Calculated properties

Q: What does PBEsol+U give for blossite (Cu$_2$V$_2$O$_7$)?
A: The largest shear thickness coupling k2 is 0.8 %, the largest clamped film e31f is 0.44 C/m² and the largest harvesting figure is 1.7 GPa.